## gaseous VHEt3, name: triethylhydridovanadium
ωB97X-D3(BJ) results
largest C-V-H angle: 114 degrees